DFT results

formula & case & method & d_min(Co-Al) at the Co solute [angstrom] & d_min(Co-Cu) at the Co solute [angstrom] & Bader charge on the Co solute atom [e] & volume of the Voronoi polyhedron around the Co solute [Å^3] \\
\hline
CuAl2 (θ phase) (211) twin boundary with Co on Cu sites & most stable site, one solute atom per 0.74 nm² & r2SCAN meta-GGA & 2.38 & 2.45 & -3.74 & 11.1 \\